First-principles data

Compound; Symmetry; Theory; Result
Y2PN; P4/mmm; MACE-MPA-0 (machine-learned potential); "elastic constant C44 63.51 GPa; Poisson's ratio from the Hill-averaged bulk and shear moduli 0.227; v_L (polycrystal) 6.525 km/s; polycrystalline transverse sound velocity 3.879 km/s; Debye temperature Θ_D from the average sound velocity 479.0 K"
Si₅C₃Ge₂; I4̄m2, tetragonal; PET-MAD-S 1.6 (machine-learned potential); elastic constant C44 114.4 GPa
Cu₂AgIn; P3̄m1, trigonal; PET-OMat-S (machine-learned potential); "elastic constant C44 32.22 GPa; Poisson's ratio from the Hill-averaged bulk and shear moduli 0.393; v_L (polycrystal) 3.522 km/s; polycrystalline transverse sound velocity 1.477 km/s; Debye temperature Θ_D from the average sound velocity 195.0 K"
Al₂Fe₃Mo₃; R3̄m, rhombohedral; MACE-MPA-0 (machine-learned potential); "elastic constant C44 47.02 GPa; Poisson's ratio from the Hill-averaged bulk and shear moduli 0.384; v_L (polycrystal) 5.585 km/s; polycrystalline transverse sound velocity 2.420 km/s; Debye temperature Θ_D from the average sound velocity 342.2 K"
Al₃NP₂; P3m1, trigonal; PBEsol; "elastic constant C44 41.88 GPa; Poisson's ratio from the Hill-averaged bulk and shear moduli 0.300; Vickers hardness predicted by an empirical model 7.115 GPa; v_L (polycrystal) 8.002 km/s; polycrystalline transverse sound velocity 4.274 km/s; Debye temperature Θ_D from the average sound velocity 554.6 K"
GeSi₃; P3m1, trigonal; PET-OMat-S (machine-learned potential); elastic constant C44 48.53 GPa
Co₃PdGeSi₃; R3, rhombohedral; PET-OMat-S (machine-learned potential); "elastic constant C44 70.02 GPa; Poisson's ratio from the Hill-averaged bulk and shear moduli 0.325; v_L (polycrystal) 6.061 km/s; polycrystalline transverse sound velocity 3.085 km/s; Debye temperature Θ_D from the average sound velocity 448.2 K"
Ga₂Ni₂LuC; I4/mmm, tetragonal; SevenNet-0 (machine-learned potential); "elastic constant C44 37.67 GPa; Poisson's ratio from the Hill-averaged bulk and shear moduli 0.356"